Ca₃Mg₇Ag₄ [C2/m], Zn-for-Mg substitution (site 4 of 4), 1 in 21
functional: r2SCAN
cell parameter a: 16.54 angstrom
lattice constant b: 4.560 angstrom
lattice constant c: 10.64 angstrom
mean dopant-site bond length (CN = 3): 2.747 angstrom
relative change in volume per atom: -1.306 %